Simulation summary

Q: What does r2SCAN give for an In atom (with a share of the trapped electrons; neighbours O at 2.14, 2.19, 2.25, 2.32 and 2.40 Å; nearest metal Zn at 2.73 Å; 2.82 Å from the defect) at interstitial H (charge -1; as a hydroxyl; nearest metals Zn at 2.4 Å, Zn at 2.6 Å, In at 2.8 Å, In at 2.8 Å and In at 2.9 Å) in amorphous InGaZnO4 (remark: not checked against measurements; a learned potential made the glass; it may ionize in a larger cell; metals trap two of the electrons, and in HSE06 such forms are almost never as stable as charge +1; without the cell's charged background, about 0.2 eV higher per unit of positive charge; with the core hole its sign may differ)?
A: The initial-state In 1s binding-energy shift (relative to its element's mean in the defect-free film) is 0.03 eV and the initial-state In 1s binding-energy shift (relative to the same atom without the defect) is 0.19 eV.

Task: estimate the r2SCAN result for an In atom (bonded to 5 O; 3.94 Å from the defect) at an O vacancy holding one H (charge -1; as H on metal; the missing O was bonded to 3 In and 1 Zn; nearest metals Zn at 1.8 Å, In at 1.8 Å, In at 2.2 Å, Zn at 2.9 Å and In at 3.2 Å) in amorphous In-Zn mixed oxide with a molar In-to-Zn ratio of 2:1 (remark: not checked against measurements; a learned potential made the glass; it may ionize in a larger cell; metals trap two of the electrons, and in HSE06 such forms are almost never as stable as charge +1; without the cell's charged background, about 0.2 eV higher per unit of positive charge; with the core hole its sign may differ).
Answer: initial-state In 1s binding-energy shift (relative to its element's mean in the defect-free film) 0.49 eV and initial-state In 1s binding-energy shift (relative to the same atom without the defect) 0.00 eV

Task: estimate the r2SCAN result for an In atom (bonded to 5 O; 3.79 Å from the defect) at interstitial H (charge -1; as H on metal; nearest metals In at 1.9 Å, In at 1.9 Å, In at 2.6 Å, In at 2.6 Å and In at 3.8 Å) in amorphous In2O3 (remark: not checked against measurements; a learned potential made the glass; usually not the lowest form at this charge; without the cell's charged background, about 0.2 eV higher per unit of positive charge; with the core hole its sign may differ).
Answer: initial-state In 1s binding-energy shift (relative to its element's mean in the defect-free film) 0.14 eV and initial-state In 1s binding-energy shift (relative to the same atom without the defect) -0.24 eV

Task: estimate the r2SCAN result for an In atom (bonded to 5 O; 2.62 Å from the defect) at an O vacancy (charge +2; the missing O was bonded to 2 In and 1 Ga; nearest metals In at 2.2 Å, Ga at 2.3 Å, In at 2.6 Å, In at 3.0 Å and Ga at 3.4 Å) in a-In–Ga–Zn–O with cation ratio In:Ga:Zn = 3:2:1 (remark: not checked against measurements; a learned potential made the glass; without the cell's charged background, about 0.2 eV higher per unit of positive charge; with the core hole its sign may differ).
Answer: initial-state In 1s binding-energy shift (relative to its element's mean in the defect-free film) 0.39 eV and initial-state In 1s binding-energy shift (relative to the same atom without the defect) 0.45 eV

Task: estimate the r2SCAN result for an In atom (bonded to 6 O; 2.18 Å from the defect) at an O vacancy (charge +2; the missing O was bonded to 3 In; nearest metals In at 2.2 Å, In at 2.3 Å, In at 2.3 Å, In at 3.6 Å and In at 3.6 Å) in amorphous In-Ga mixed oxide with a molar In-to-Ga ratio of 3:1 (remark: not checked against measurements; a learned potential made the glass; without the cell's charged background, about 0.2 eV higher per unit of positive charge; with the core hole its sign may differ).
Answer: initial-state In 1s binding-energy shift (relative to its element's mean in the defect-free film) 0.29 eV and initial-state In 1s binding-energy shift (relative to the same atom without the defect) 0.46 eV

Task: estimate the r2SCAN result for an In atom (bonded to 6 O; 3.33 Å from the defect) at interstitial H (charge -1; as a hydroxyl; nearest metals Zn at 2.7 Å, In at 2.7 Å, In at 2.8 Å, Zn at 2.8 Å and In at 3.0 Å) in amorphous In-Zn mixed oxide with a molar In-to-Zn ratio of 1:1 (remark: not checked against measurements; a learned potential made the glass; it may ionize in a larger cell; metals trap two of the electrons, and in HSE06 such forms are almost never as stable as charge +1; includes a lasting rearrangement of the glass; without the cell's charged background, about 0.2 eV higher per unit of positive charge; with the core hole its sign may differ).
Answer: initial-state In 1s binding-energy shift (relative to its element's mean in the defect-free film) -0.08 eV and initial-state In 1s binding-energy shift (relative to the same atom without the defect) 0.13 eV

Task: estimate the r2SCAN result for an In atom (bonded to 6 O; 3.84 Å from the defect) at an O vacancy (charge 0; the missing O was bonded to 3 In; nearest metals In at 1.8 Å, In at 1.9 Å, In at 2.5 Å, In at 3.2 Å and Zn at 3.5 Å) in a-In–Ga–Zn–O with cation ratio In:Ga:Zn = 2:1:2 (remark: not checked against measurements; a learned potential made the glass; with the core hole its sign may differ).
Answer: initial-state In 1s binding-energy shift (relative to its element's mean in the defect-free film) -0.03 eV and initial-state In 1s binding-energy shift (relative to the same atom without the defect) 0.15 eV

Task: estimate the r2SCAN result for an In atom (bonded to 5 O; 3.78 Å from the defect) at an O vacancy holding one H (charge +1; as H on metal; the missing O was bonded to 3 In and 1 Zn; nearest metals Zn at 1.6 Å, In at 2.1 Å, In at 2.6 Å, Zn at 3.0 Å and In at 3.0 Å) in a-In–Ga–Zn–O with cation ratio In:Ga:Zn = 5:1:3 (remark: not checked against measurements; a learned potential made the glass; without the cell's charged background, about 0.2 eV higher per unit of positive charge; with the core hole its sign may differ).
Answer: initial-state In 1s binding-energy shift (relative to its element's mean in the defect-free film) 0.16 eV and initial-state In 1s binding-energy shift (relative to the same atom without the defect) 0.53 eV

Task: estimate the r2SCAN result for an In atom (bonded to 6 O; 3.63 Å from the defect) at interstitial H (charge +1; as a hydroxyl; nearest metals In at 2.5 Å, In at 2.6 Å, Zn at 2.8 Å, In at 3.1 Å and Ga at 3.3 Å) in a-In–Ga–Zn–O with cation ratio In:Ga:Zn = 10:1:1 (remark: not checked against measurements; a learned potential made the glass; without the cell's charged background, about 0.2 eV higher per unit of positive charge; with the core hole its sign may differ).
Answer: initial-state In 1s binding-energy shift (relative to its element's mean in the defect-free film) -0.11 eV and initial-state In 1s binding-energy shift (relative to the same atom without the defect) 0.07 eV

Q: What does r2SCAN give for an In atom (bonded to 6 O; 2.75 Å from the defect) at interstitial H (charge +1; as a hydroxyl; nearest metals Zn at 2.3 Å, In at 2.5 Å, Zn at 2.6 Å, In at 2.6 Å and In at 2.8 Å) in a-In–Ga–Zn–O with cation ratio In:Ga:Zn = 2:2:1 (remark: not checked against measurements; a learned potential made the glass; without the cell's charged background, about 0.2 eV higher per unit of positive charge; with the core hole its sign may differ)?
A: The initial-state In 1s binding-energy shift (relative to its element's mean in the defect-free film) is -0.31 eV and the initial-state In 1s binding-energy shift (relative to the same atom without the defect) is 0.07 eV.

Q: What does r2SCAN give for an In atom (neighbours O at 2.12, 2.12, 2.14, 2.16 and 2.18 Å; nearest metal Zn at 3.00 Å) in a-In–Ga–Zn–O with cation ratio In:Ga:Zn = 3:1:2 (quenched, defect-free, sample ID 7) (remark: not checked against measurements; a learned potential made the glass)?
A: The initial-state In 1s binding-energy shift (relative to its element's mean in the defect-free film) is -0.01 eV.

Q: What does r2SCAN give for an In atom (bonded to 6 O; 3.91 Å from the defect) at an O vacancy (charge 0; the missing O was bonded to 1 In, 1 Ga and 1 Zn; nearest metals Ga at 1.4 Å, In at 1.8 Å, Zn at 2.0 Å, In at 3.6 Å and In at 3.8 Å) in a-In–Ga–Zn–O with cation ratio In:Ga:Zn = 2:1:1 (remark: not checked against measurements; a learned potential made the glass; with the core hole its sign may differ)?
A: The initial-state In 1s binding-energy shift (relative to its element's mean in the defect-free film) is -0.31 eV and the initial-state In 1s binding-energy shift (relative to the same atom without the defect) is -0.10 eV.

Q: What does r2SCAN give for an In atom (with a share of the trapped electrons; neighbours O at 2.07, 2.10 and 2.19 Å; nearest metal In at 2.98 Å; 1.69 Å from the defect) at an O vacancy (charge 0; the missing O was bonded to 4 In; nearest metals In at 1.7 Å, In at 1.9 Å, In at 2.4 Å, In at 2.7 Å and In at 3.5 Å) in a-In–Ga–Zn–O with cation ratio In:Ga:Zn = 4:1:1 (remark: not checked against measurements; a learned potential made the glass; with the core hole its sign may differ)?
A: The initial-state In 1s binding-energy shift (relative to its element's mean in the defect-free film) is 0.67 eV and the initial-state In 1s binding-energy shift (relative to the same atom without the defect) is 0.71 eV.

Q: What does r2SCAN give for an In atom (bonded to 6 O; 3.85 Å from the defect) at interstitial H (charge +1; as a hydroxyl; nearest metals Zn at 2.4 Å, Zn at 2.4 Å, Zn at 2.4 Å, In at 2.5 Å and In at 2.7 Å) in amorphous In-Zn mixed oxide with a molar In-to-Zn ratio of 1:3 (remark: not checked against measurements; a learned potential made the glass; without the cell's charged background, about 0.2 eV higher per unit of positive charge; with the core hole its sign may differ)?
A: The initial-state In 1s binding-energy shift (relative to its element's mean in the defect-free film) is -0.15 eV and the initial-state In 1s binding-energy shift (relative to the same atom without the defect) is 0.04 eV.